We ran r2SCAN ΔSCF on r2SCAN+rVV10 geometries on an N atom (in C10H26HfN3; bonded to 2 C and Hf; one of 2 alike) of the adsorbed product of the step O-Hf(NEt2)3* → O-Hf(NHEt)(NEt2)2* + CH2=CH2 (earlier: Hf(NEt2)4 binds at O-H and loses NEt2 as HNEt2) on α-cristobalite SiO2(101) surface with 4.9 single silanol groups per nm² (coverage 0.61 per nm²) (remark: not checked against measurements; the product may have lower forms) and found that its core-level N 1s binding-energy shift (relative to N bonded to 2 C and Hf in gaseous Hf(NEt2)4) is 0.19 eV, its initial-state part of the N 1s shift (relative to N bonded to 2 C and Hf in gaseous Hf(NEt2)4) is 0.64 eV and its final-state (screening) part of the N 1s shift (relative to N bonded to 2 C and Hf in gaseous Hf(NEt2)4) is -0.45 eV.

We ran r²SCAN on N on O's site next to N on O's site in InGaZnO4 (P2/m) (with its cations ordered, in its lowest form at each charge) (remark: the spin is unsure; not checked against measurements) and found that its relaxation volume (charge +2, Fermi level at the valence band top) is 12.8 Å³ and its relaxation volume (charge +2, Fermi level at the conduction band bottom) is 19.1 Å³.